Computed values

clean α-Al2O3(0001), reaction AlCl3(PEt3)2* + 3 H* (on O) → Al vacancy holding 3 H + AlCl3(PEt3)2(g) at a top Al atom (originally bonded to 3 O), simulation cell with a 1.37 nm² cross-section parallel to the surface by RPBE//r2SCAN+rVV10 (remark: not checked against measurements; a state may be metastable; crowded by its periodic images) → etch product desorption energy 0.02 eV
(100) surface of β-ZrF4, reaction Zr(OiPr)4* → Zr vacancy + Zr(OiPr)4(g) at a top Zr atom (originally bonded to 6 F), simulation cell with a 1.54 nm² cross-section parallel to the surface by r2SCAN+rVV10 (remark: not checked against measurements; a state may be metastable) → etch product desorption energy 4.26 eV
GaF3(01-12) at its fivefold site, reaction Ga(THF)* + 3 F* → Ga vacancy + GaF3(THF)(g) at a top Ga atom (originally bonded to 5 F), 2.01 nm² cell by RPBE//r2SCAN+rVV10 (remark: not checked against measurements) → etch product desorption energy 1.95 eV
six-coordinate site of α-AlF3(01-12), reaction Al(hfac)3* → Al vacancy + Al(hfac)3(g) at a top Al atom (originally bonded to 6 F), simulation cell with a 1.92 nm² cross-section parallel to the surface by HSE06-D3(BJ)//r2SCAN+rVV10 (remark: not checked against measurements; a state may be metastable) → etch product desorption energy 2.88 eV
β-ZrF4(100) with one extra ZrF4 unit, reaction Zr(OH)4* → Zr(OH)4(g) at the added Zr atom (originally bonded to 6 F), simulation cell with a 1.54 nm² cross-section parallel to the surface by ωB97M-V//r2SCAN+rVV10 (remark: not checked against measurements) → etch product desorption energy 3.39 eV
fluorinated (110)-oriented rutile SnO2 with a surface fluorine concentration of 9.3 atoms nm⁻², reaction Sn(acnac)3* + F* → Sn vacancy + SnF(acnac)3(g) (acnac = 4-iminopent-2-en-2-olate) at a top Sn atom (originally bonded to 5 O and 1 F), simulation cell with a 1.29 nm² cross-section parallel to the surface by ωB97M-V//r2SCAN+rVV10 (remark: not checked against measurements; a state may be metastable; crowded by its periodic images; sensitive to the slab's thickness) → etch product desorption energy 4.30 eV
ZnF2 (101), reaction Zn(CH3)* + F* → Zn vacancy + ZnF(CH3)(g) at a top Zn atom (originally bonded to 5 F), simulation cell with a 1.32 nm² cross-section parallel to the surface by rev-vdW-DF2//r2SCAN+rVV10 (remark: not checked against measurements) → etch product desorption energy 1.74 eV
fluorinated monoclinic ZrO2(-111), with 18.0 F per nm², reaction Zr(NH2)* + 3 F* → Zr vacancy + ZrF3(NH2)(g) at a top Zr atom (originally bonded to 6 F; already out on the surface, 6.4 Å from its lattice site), in a rebuilt form of the surface, 1.33 nm² cell by r2SCAN+rVV10 (remark: not checked against measurements; includes a rearrangement of the surface; the surface has many rebuilt forms, and lower ones may exist; the surface is metastable, as it has a lower form) → etch product desorption energy 3.04 eV